DFT results

Formula	System	Functional	Remark	Initial-state O 1s binding-energy shift caused by the defect (one atom 1.7 Å from the defect's centre) [eV]	Initial-state O 1s binding-energy shift caused by the defect (one atom 1.8 Å from the defect's centre) [eV]	Initial-state O 1s binding-energy shift caused by the defect (one atom 1.9 Å from the defect's centre) [eV]	Initial-state N 1s binding-energy shift caused by the defect (one atom 2.2 Å from the defect's centre) [eV]	Initial-state Ti 2p binding-energy shift caused by the defect (one atom 2.6 Å from the defect's centre) [eV]	Initial-state N 1s binding-energy shift caused by the defect (one atom 2.7 Å from the defect's centre) [eV]
TiN(001)/a-HfO₂/TiN(001) stack with 5.2 extra O atoms per nm²	Al on N's site (0.7 Å outside the electrode's outer plane; nearest its centre are Al at 0.0 Å, O at 1.7 Å and O at 1.8 Å) in a stack	PBEsol on r2SCAN geometries	atoms' shifts narrowly missed their lab check; one small model of the interface; the stack has a lower, rebuilt form; includes a wider rearrangement of the stack; atoms move off their sites	-0.19	0.49	0.24	-0.05	-0.39	-0.20